crystal & system & functional & remark & log10 of the uptake rate on TiN(100) over that on SiO2 (150 °C) & log10 of the uptake rate on TiN(100) over that on SiO2 (250 °C) & log10 of the uptake rate on TiN(100) over that on SiO2 (350 °C) \\
\hline
bare TiN(100) against amorphous SiO$_{2}$ terminated by 4.1 OH per nm² & initial uptake of tricarbonyl(1,3-cyclohexadiene)ruthenium after the inhibitor butylphosphonic acid (100 Pa; a layer with a one-molecule gap in each cell wherever it stays), precursor pressure at the surface 10 Pa & transition-state theory on optB88-vdW//r2SCAN+rVV10 (no better than guessing on published processes) & r2SCAN+rVV10 missed its lab check on sticking probabilities; first steps on ideal surfaces, not a film's selectivity; one patch of a glass that a learned potential made; the slab has a lower form; this approach missed its lab check on selectivity; uptake on TiN(100) may be too low & -32.0 & -26.3 & -22.4 \\